Calculations on a hydroxyl's O at interstitial H (charge +1) in indium gallium oxide (amorphous, 1 In per 5 Ga) with LAK with a full core hole on r2SCAN geometries (remark: such values missed their lab check; a learned potential made the glass; some sites include a lasting rearrangement of the glass) yield a shift of the intensity-weighted mean energy of the oxygen K-edge absorption from the same atom's defect-free value, averaged across 32 sites of 0.96 eV, an O K-edge absorption centroid shift relative to the same atom without the defect, minimum over 32 sites of 0.57 eV, a defect-induced shift of the O K-edge XAS centroid for the same atom (highest of 32 sites) of 1.53 eV, a 1σ(ΔE_centroid) for O K-edge absorption over 32 sites of 0.24 eV, an O K-edge XAS centroid shift versus the same atom in the defect-free cell, averaged over 14 sites with 2 Ga neighbours of 1.00 eV and an O K-edge absorption centroid shift relative to the same atom without the defect, averaged over the 5 sites coordinated by 2 In and 1 Ga of 0.89 eV.
With r2SCAN with a full core hole, we obtain for a hydroxyl's O at interstitial H (charge +1) in amorphous InGaZnO4 of low density (5.24 g/cm³) (remark: such values missed their lab check; a learned potential made the glass; some sites aren't minima in HSE06; some sites include a lasting rearrangement of the glass) an O K-edge XAS centroid shift versus the same atom in the defect-free cell, averaged over 3 sites with 3 Zn neighbours of 0.95 eV.